First-principles data

With r²SCAN+U, we obtain for Cu3Co3Te2O12(100) (space group #199) (remark: with the H2O split) a H2O adsorption energy (ΔE_ads) at a cationic metal or metalloid center of -2.57 eV and a ΔΔE_ads(H2O − NH3) at a metal/metalloid ion site of -0.83 eV.

Calculations on spinel MnFe2O4(100) (space group #227) with r²SCAN+U yield a H2O adsorption energy (ΔE_ads) at a cationic metal or metalloid center of -1.22 eV, a NH3 adsorption energy (ΔE_ads) at a cationic metal or metalloid center of -1.20 eV and a ΔΔE_ads(H2O − NH3) at a metal/metalloid ion site of -0.02 eV.

Calculations on the (001) surface of Ca3In2O6 (space group Pmc21) with DFT-r2SCAN (remark: with the H2O split) yield a H2O adsorption energy (ΔE_ads) at a cationic metal or metalloid center of -2.67 eV.

With r²SCAN+U, we obtain for thortveitite-type Mn2V2O7(110) a H2O adsorption energy (ΔE_ads) at a cationic metal or metalloid center of -0.87 eV, a NH3 adsorption energy (ΔE_ads) at a cationic metal or metalloid center of -1.02 eV and a ΔΔE_ads(H2O − NH3) at a metal/metalloid ion site of 0.15 eV.

Calculations on the (0001) surface of corundum-type In2O3 (space group R-3c) (on: cation) with DFT-r2SCAN yield a H2O adsorption energy (ΔE_ads) at a cationic metal or metalloid center of -0.99 eV, a NH3 adsorption energy (ΔE_ads) at a cationic metal or metalloid center of -1.22 eV and a ΔΔE_ads(H2O − NH3) at a metal/metalloid ion site of 0.24 eV.

With DFT-r2SCAN, we obtain for CaAgAsO4(201) (space group #62) (on: cation) a H2O adsorption energy (ΔE_ads) at a cationic metal or metalloid center of -1.04 eV, a NH3 adsorption energy (ΔE_ads) at a cationic metal or metalloid center of -0.98 eV and a ΔΔE_ads(H2O − NH3) at a metal/metalloid ion site of -0.06 eV.

Calculations on Cu3PO4(0001) (space group #164) with DFT-r2SCAN yield a H2O adsorption energy (ΔE_ads) at a cationic metal or metalloid center of -0.44 eV, a NH3 adsorption energy (ΔE_ads) at a cationic metal or metalloid center of -0.62 eV and a ΔΔE_ads(H2O − NH3) at a metal/metalloid ion site of 0.18 eV.

With DFT-r2SCAN, we obtain for BaGe2O5(001) (space group #64) a H2O adsorption energy (ΔE_ads) at a cationic metal or metalloid center of -0.59 eV, a NH3 adsorption energy (ΔE_ads) at a cationic metal or metalloid center of -0.47 eV and a ΔΔE_ads(H2O − NH3) at a metal/metalloid ion site of -0.12 eV.

With r²SCAN+U, we obtain for FeO(100) (space group #71) a H2O adsorption energy (ΔE_ads) at a cationic metal or metalloid center of -0.50 eV, a NH3 adsorption energy (ΔE_ads) at a cationic metal or metalloid center of -0.55 eV and a ΔΔE_ads(H2O − NH3) at a metal/metalloid ion site of 0.05 eV.

Calculations on huntite-type NdFe3(BO3)4(10-11) with r²SCAN+U yield a H2O adsorption energy (ΔE_ads) at a cationic metal or metalloid center of -1.23 eV, a CO adsorption energy (ΔE_ads) at a cationic metal or metalloid center of -0.54 eV and a ΔΔE_ads(CO − H2O) at a metal/metalloid ion site of 0.68 eV.

With r²SCAN+U, we obtain for the (010) surface of MnPO4 (space group Pnma) a H2O adsorption energy (ΔE_ads) at a cationic metal or metalloid center of -1.05 eV, a CO adsorption energy (ΔE_ads) at a cationic metal or metalloid center of -0.38 eV and a ΔΔE_ads(CO − H2O) at a metal/metalloid ion site of 0.67 eV.

Calculations on the (001) surface of BaGa4O7 (space group C2/c) with DFT-r2SCAN (remark: with the H2O split) yield a H2O adsorption energy (ΔE_ads) at a cationic metal or metalloid center of -1.99 eV.

Calculations on α-Fe2O3(01-12) (space group #167) with r²SCAN+U (remark: with the H2O split) yield a H2O adsorption energy (ΔE_ads) at a cationic metal or metalloid center of -1.10 eV and a ΔΔE_ads(CO − H2O) at a metal/metalloid ion site of 0.69 eV.

Calculations on Ga4V2O9(100) (space group #12) (on: cation) with r²SCAN+U yield a H2O adsorption energy (ΔE_ads) at a cationic metal or metalloid center of -0.83 eV, a NH3 adsorption energy (ΔE_ads) at a cationic metal or metalloid center of -1.11 eV and a ΔΔE_ads(H2O − NH3) at a metal/metalloid ion site of 0.28 eV.

With r²SCAN+U, we obtain for SrV10O15(101) (space group #64) (remark: with the H2O split) a H2O adsorption energy (ΔE_ads) at a cationic metal or metalloid center of -2.29 eV and a ΔΔE_ads(H2O − NH3) at a metal/metalloid ion site of -0.77 eV.

Calculations on GdY3Fe4O12(001) (space group #6) with r²SCAN+U (remark: with the H2O split) yield a H2O adsorption energy (ΔE_ads) at a cationic metal or metalloid center of -1.86 eV and a ΔΔE_ads(CO − H2O) at a metal/metalloid ion site of 1.39 eV.

With r²SCAN+U, we obtain for the (001) surface of Fe9Ti7O24 (space group P1) (on: cation) (remark: with the H2O split) a H2O adsorption energy (ΔE_ads) at a cationic metal or metalloid center of -1.38 eV and a ΔΔE_ads(CO − H2O) at a metal/metalloid ion site of 0.80 eV.

With r²SCAN+U, we obtain for Ba2Cr2Ti4O13(20-1) (space group #12) a H2O adsorption energy (ΔE_ads) at a cationic metal or metalloid center of -1.42 eV, a NH3 adsorption energy (ΔE_ads) at a cationic metal or metalloid center of -1.64 eV and a ΔΔE_ads(H2O − NH3) at a metal/metalloid ion site of 0.22 eV.

With r²SCAN+U, we obtain for BaV10O15(210) (space group #64) a H2O adsorption energy (ΔE_ads) at a cationic metal or metalloid center of -1.34 eV, a NH3 adsorption energy (ΔE_ads) at a cationic metal or metalloid center of -1.26 eV and a ΔΔE_ads(H2O − NH3) at a metal/metalloid ion site of -0.08 eV.

With DFT-r2SCAN, we obtain for Ba4Zr3TiO12(100) (space group #107) (remark: with the H2O split) a H2O adsorption energy (ΔE_ads) at a cationic metal or metalloid center of -1.49 eV and a ΔΔE_ads(H2O − NH3) at a metal/metalloid ion site of -0.45 eV.

Calculations on Ca6Co3RhO12(01-1) (space group #148) with r²SCAN+U (remark: with the H2O split) yield a H2O adsorption energy (ΔE_ads) at a cationic metal or metalloid center of -1.37 eV and a ΔΔE_ads(CO − H2O) at a metal/metalloid ion site of 1.00 eV.

Calculations on pyrochlore Mn2In2O7(211) with DFT-r2SCAN (remark: with the H2O split) yield a H2O adsorption energy (ΔE_ads) at a cationic metal or metalloid center of -2.11 eV and a ΔΔE_ads(H2O − NH3) at a metal/metalloid ion site of -0.55 eV.

Calculations on the (101) surface of InV3O9 (space group C2/c) with r²SCAN+U yield a H2O adsorption energy (ΔE_ads) at a cationic metal or metalloid center of -1.13 eV.

With DFT-r2SCAN, we obtain for Cu2CdO4(101) (space group #88) (on: cation) (remark: with the H2O split) a H2O adsorption energy (ΔE_ads) at a cationic metal or metalloid center of -1.68 eV and a ΔΔE_ads(H2O − NH3) at a metal/metalloid ion site of -0.33 eV.